Calculated properties

According to r2SCAN+rVV10, a free-standing (011) slab of polar orthorhombic (Pca21) HfO$_{2}$ with 6 cation layers (P ∥ c, 3 H$_{2}$O(ads) per face and 1 H⁺ transferred (+ face → − face) per 37 Å² cell) (remark: not checked against measurements) has a surface stress along the cell's 5.22 Å edge (positive if tensile) of -0.66 N/m, a surface stress perpendicular to the cell's 5.22 Å edge (positive if tensile) of 1.07 N/m and a magnitude of the shear surface stress along the cell's 5.22 Å edge of 0.02 N/m.